CuAlCr₂Se₆ in #146 by LAK -> density of states within about 0.2 eV of the Fermi level 0.437 states/eV per atom, spin polarisation near the Fermi level 48.02 %, largest spin moment on one atom 2.990 μB
LaNi₂Ge₂ in #139 by PBEsol -> density of states within about 0.2 eV of the Fermi level 0.819 states/eV per atom
Ti₃Mn₃InP in #38, in the unit cell of Ti₃Mn₃InAs by PBEsol (remark: doubtful) -> density of states within about 0.2 eV of the Fermi level 0.834 states/eV per atom, spin polarisation near the Fermi level -14.73 %, largest spin moment on one atom 2.389 μB
MnFeCo2 in P4mm, -0.5% uniaxial strain along [100] by r2SCAN -> density of states within about 0.2 eV of the Fermi level 0.759 states/eV per atom, mean Fermi velocity 3.206 10⁵ m/s, spin polarisation near the Fermi level -28.26 %, largest spin moment on one atom 2.924 μB
C11b TaNi₂ by r2SCAN -> density of states within about 0.2 eV of the Fermi level 0.394 states/eV per atom, mean Fermi velocity 4.527 10⁵ m/s
AuBi₃ in #123, pressurized to 2 GPa by PBE -> density of states within about 0.2 eV of the Fermi level 0.457 states/eV per atom, mean Fermi velocity 11.08 10⁵ m/s
TaSnS3Se, sheet by LDA -> density of states within about 0.2 eV of the Fermi level 0.382 states/eV per atom
EuSe in #225, in the unit cell of EuS by r2SCAN (remark: doubtful) -> density of states within about 0.2 eV of the Fermi level 0.576 states/eV per atom, spin polarisation near the Fermi level 79.14 %
Ti3PtSi4 in Pm, -1% uniaxial strain along [001] by PBEsol -> density of states within about 0.2 eV of the Fermi level 0.643 states/eV per atom
Ni3Mn in Pm-3m, on the lattice of Be3Mn by LDA -> density of states within about 0.2 eV of the Fermi level 0.907 states/eV per atom, mean Fermi velocity 2.658 10⁵ m/s, spin polarisation near the Fermi level 49.88 %, largest spin moment on one atom 2.051 μB [observed: unstrained Ni3Mn (phase not stated): ordered moment 3.2 μB (for Mn, ordered alloy, approximate, neutron diffraction and magnetization)]
MnVSb₂Br₂ in #6, in the unit cell of MnVAs₂Br₂ by PBEsol -> density of states within about 0.2 eV of the Fermi level 0.763 states/eV per atom, spin polarisation near the Fermi level -44.54 %, largest spin moment on one atom 1.702 μB
ZrTa₂C₃ in #164 by r2SCAN -> density of states within about 0.2 eV of the Fermi level 0.272 states/eV per atom
TaWCN in #160, +3% [0001] uniaxial strain by PBEsol -> density of states within about 0.2 eV of the Fermi level 0.301 states/eV per atom, mean Fermi velocity 6.743 10⁵ m/s, energy relative to the unstrained cell 8.996 meV/atom, uniaxial stress, positive in tension 8.956 GPa
ZrMo₂ Laves phase, +1.6% biaxial strain parallel to (001), zero out-of-plane strain by r2SCAN+rVV10 -> density of states within about 0.2 eV of the Fermi level 0.528 states/eV per atom
HfTiSi₂ in #26, -1.2% [100] uniaxial strain by PBEsol -> density of states within about 0.2 eV of the Fermi level 0.288 states/eV per atom, energy relative to the unstrained cell 1.596 meV/atom, uniaxial stress, positive in tension -2.430 GPa
AuPdSn₂ in #164 by LDA -> density of states within about 0.2 eV of the Fermi level 0.333 states/eV per atom, mean Fermi velocity 10.16 10⁵ m/s
TaReS₄ in #187, pressurized to 2 GPa by rev-vdW-DF2 -> density of states within about 0.2 eV of the Fermi level 0.756 states/eV per atom
FeCoPt in #12, +3% (100) biaxial strain by rSCAN -> density of states within about 0.2 eV of the Fermi level 0.749 states/eV per atom, spin polarisation near the Fermi level -63.53 %, largest spin moment on one atom 3.077 μB
GaAlSb₂ in #8, -1% (001) biaxial strain by r2SCAN+rVV10 -> density of states within about 0.2 eV of the Fermi level 0.375 states/eV per atom
InN in #187 by PBE+D3(BJ) -> density of states within about 0.2 eV of the Fermi level 0.183 states/eV per atom, mean Fermi velocity 3.984 10⁵ m/s, energy relative to the wurtzite structure 527.1 meV/atom
ZrTiN₂ in #123, +0.5% (110) biaxial strain by SCAN -> density of states within about 0.2 eV of the Fermi level 0.402 states/eV per atom, mean Fermi velocity 7.568 10⁵ m/s
SrNbO₃ in #221, pressurized to 20 GPa by LDA -> density of states within about 0.2 eV of the Fermi level 0.211 states/eV per atom
HfTiMo2Si4 in Pm by LAK -> density of states within about 0.2 eV of the Fermi level 0.590 states/eV per atom
TlSbTe₂ in #123 by LDA -> density of states within about 0.2 eV of the Fermi level 0.580 states/eV per atom, mean Fermi velocity 7.523 10⁵ m/s